Simulation summary

Compound, System, Method, Remark, C_Q (e²qQ/h) of ⁷¹Ga [MHz], ηQ
low-density a-InGaZnO₄ (ρ = 5.53 g/cm³), "Ga atom (bonded to 5 O at 1.89 to 2.01 Å), defect-free, melt-quenched sample 6", r2SCAN meta-GGA, such values missed their lab check; a learned potential made the glass, -7.7, 0.88